{"compound": "Ru(CO)3 + SiHCl3 → RuH(SiCl3)(CO)3 (gas phase, oxidative addition)", "method": "ωB97X-D3(BJ)", "Ru Hirshfeld charge (first reactant) [e]": 0.20, "d(Si–H) of the reacting bond in the second reactant [Å]": 1.47, "MBO of the reacting Si–H bond in reactant 2": 0.94, "q_Hirshfeld(Si) in reactant 2 [e]": 0.35}